Compound, Symmetry, Theory, Formation enthalpy [eV/atom]
rhombohedral CaSn2Bi2, R-3m, r²SCAN+rVV10, -0.33
trigonal NaSrBiCl6, P-31c, r²SCAN+rVV10, -1.96
tetragonal SrPd9Ga2, I41/amd, DFT-r2SCAN, -0.53
rhombohedral Li2AgCrCl6, R3, r²SCAN+U, -1.50
Li4CuO3, Cc, DFT-r2SCAN, -1.64
SrLa2Te4, I-42d, r²SCAN+rVV10, -1.93
CuCdF5, P-1, DFT-r2SCAN, -2.00
rhombohedral CaPbIn2O6, R3, DFT-r2SCAN, -1.88
orthorhombic Rb2KAlP2, Ibam, r²SCAN+rVV10, -0.63
tetragonal Ba2Pt4InBi3, P-4m2, r²SCAN+rVV10, -0.70
monoclinic Nb5S2, C2/c, DFT-r2SCAN, -0.59
monoclinic Rb2Na3InBr6, C2/m, r²SCAN+rVV10, -1.65